Calculated properties

- Be2GeSiP4 (#82), S_P, 1 out of 16: HSE06 calculated widest gap near the Fermi level 1.328 eV, calculated gap between filled and empty levels 0.000 eV
- BaAs3 (#12): r2SCAN volume 28 Å³ per atom